LiSiF5 (C2/c, No. 15)
functional: r2SCAN+rVV10
net spin moment: 0.00 Bohr magnetons per atom

Ca2Pt3Si5 (Ibam, No. 72), neutral point defect V_Pt, Pt-rich chemical potentials
functional: DFT (r2SCAN)
formation energy: 2.31 eV

wurtzite BP (P63mc)
functional: HSE06 with spin-orbit coupling where it matters, at 300 K
m*_DOS,h (HSE06): 0.50 m_e

Cd4ZnTe5(132) surface (I-4, No. 82)
functional: r2SCAN+rVV10
E_surf: 0.38 J/m2

Si2S (Cmcm, No. 63)
functional: r2SCAN+D4
compression modulus: 37 GPa

La2Cu5Ga3 (Ibam, No. 72)
functional: DFT (r2SCAN)
net spin moment: 0.00 Bohr magnetons per atom

HgAl2Se2 (R-3m)
functional: rev-vdW-DF2
mass per unit volume: 4.97 g/cc

CrCoPt2 (P4/mmm, No. 123)
functional: DFT (r2SCAN)
formation enthalpy: -0.28 eV/atom

Hf2(CN2)N2 (P-3m1, No. 164), point defect Pt_Hf
functional: the study of a defect (r2SCAN, along one configuration coordinate)
full width at half maximum of the defect emission at 300 K: 0.65 eV
HR factor of the defect: 119.0

chalcopyrite LiGaTe2
functional: r2SCAN+rVV10
mass per unit volume: 4.65 g/cc
energy above the convex hull of competing phases: -20 meV/atom
E_coh: 3.12 eV/atom

TaWSe4 (P-6m2, No. 187)
functional: r2SCAN+D4
formation enthalpy: -0.76 eV/atom

anhydrite II (CaSO4), (010) face
functional: r2SCAN+rVV10
E_surf: 0.58 J/m2

InGa3O6 (P-1, No. 2)
functional: hybrid DFT (HSE06)
formation enthalpy: -1.87 eV/atom

Ni2Ta9S6 (P-62m, No. 189)
functional: DFT (r2SCAN)
compression modulus: 141 GPa

CuAl31Bi16Sb16 (C2, No. 5)
functional: r2SCAN+rVV10
shear modulus μ: 20 GPa
Young's modulus: 54 GPa

Ca7AlIr16O48 (Cm)
functional: hybrid DFT (HSE06)
theoretical bandgap: 1.14 eV